Simulation summary

## Sc3ZrNbSnB8Bi [P3m1]
r2SCAN results
density: 6.27 g/cm³
cohesive energy: 6.07 eV/atom
states at Fermi level: 0.239 per eV per atom

## CaPbGe [Cmcm]
r2SCAN results
theoretical band gap: 0.00 eV

## monoclinic Ba<sub>8</sub>O<sub>21</sub>Ti<sub>6</sub> [Pm, #6]
r²SCAN+U+rVV10 results
density: 5.89 g/cm³
energy above competing phases: 24 meV/atom

## cubic Cu<sub>3</sub>La<sub>3</sub>Sb<sub>4</sub> [I-43d, #220], (110) facet
r2SCAN results
adsorption energy of whole NH3 in r2SCAN: -1.02 eV